DFT results

Q: What does r2SCAN+D3(BJ) give for the Au_Ti defect in 1T-titanium disulfide (No. 164) (site fraction 1/9)?
A: The substitution energy E_sub is 6.0 eV.